## SrAgInF6 (P42nm)
DFT (r2SCAN) results
crystallographic density Dx: 4.60 g/cm³

## Na2S4O6·2H2O (C2)
r²SCAN shifted to the HSE06 gap results
absorption threshold for vertical transitions at α = 1 μm⁻¹: 4.94 eV
computed energy difference ΔE (absorption onset minus band gap): 0.00 eV
absorption threshold for vertical transitions at α = 10 μm⁻¹: 4.96 eV
α_dir(589 nm): 0.00 per μm
ideal solar cell efficiency η (thickness L = 0.5 μm, direct absorption): 0.0 %

## Ag6ZrMg5 (Immm)
DFT (r2SCAN) results
DOS at EF: 0.41 per eV per atom

## IrWP (Pnma)
DFT (r2SCAN) results
interband contribution to ε2 at 3 eV: 20
interband contribution to ε2 at 5 eV: 13

## La8GeBi3Te4 (R-3m)
r²SCAN+rVV10 results
unscreened Drude ħω_p: 3.40 eV
lowest plasmon energy: 1.01 eV
above-plasmon transparency window width: 0.18 eV
solar absorptance αs (opaque): 65 %
visible light transmittance of a 10 nm film: 46 %
spectral extent of optical hyperbolicity: 0.00 eV

## MgY5S6 (C2/m)
DFT (r2SCAN) results
4d orbital population per Y atom (occupied states): 2.2
3p orbital population per S atom (occupied states): 4.8
sulfur 3p band centre (filled states only, Fermi level at zero): -5.50 eV

## La6Ni2Al (Immm)
DFT (r2SCAN) results
interband contribution to ε2 at 3 eV: 12
interband contribution to ε2 at 5 eV: 5.1

## K2CeScS4 (P2/m)
r²SCAN+rVV10 results
me*: 0.82 m0

## BaSrLa4O8 (Pmc21)
DFT (r2SCAN) results
K/μ: 1.87
longitudinal elastic wave velocity (vl): 4.64 km/s
transverse sound velocity: 2.59 km/s
average sound speed v_avg: 2.89 km/s
characteristic Debye temperature Θ: 332 K
minimum lattice thermal conductivity: 0.82 W/(m·K)

## PbN2Br2 (C2/m)
r²SCAN shifted to the HSE06 gap+SOC results
refractive index n (λ → ∞): 1.97
electronic part of the relative permittivity (εel): 3.89
refractive index at 589 nm: 2.08
optical anisotropy Δn in the long-wavelength limit: 0.120
Δn at 589 nm: 0.144
Abbe number: 12

## Ni4La3Si4 (Immm)
DFT (r2SCAN) results
3p orbital population per Si atom (occupied states): 3.1
silicon 3p band centre (filled states only, Fermi level at zero): -2.79 eV

## AlAg3Sc4 (P4/mmm)
DFT (r2SCAN) results
reflectance at 450 nm: 44 %
reflectance at 550 nm: 45 %
reflectance at 633 nm: 52 %
reflectance at 650 nm: 54 %

## Fe3Co (P4/nmm)
DFT (r2SCAN) results
average QTAIM charge of Fe: 0.04 e
average QTAIM charge of Co: -0.13 e

## VFe4Ni3 (Immm)
DFT (r2SCAN) results
cell volume per atom: 11.6 Å^3/atom

## Li2SrOsCl8 (P-1)
r²SCAN+rVV10 results
m*_DOS (electrons): 15 m0
NC (300 K): 1.4e+21 cm⁻³
gap to the next-higher conduction band in the same spin channel: 0.06 eV
hole effective mass: 18 m0
density of states effective mass of holes: 11 m0
valence band effective density of states Nv at 300 K: 9.2e+20 cm⁻³

## CuAuAl2Te4 (Pmn21)
r²SCAN+rVV10 results
energy above the convex hull: 35 meV/atom
cohesive energy (E_coh): 3.52 eV/atom
crystallographic density Dx: 6.07 g/cm³
formation energy with SOC: -0.326 eV/atom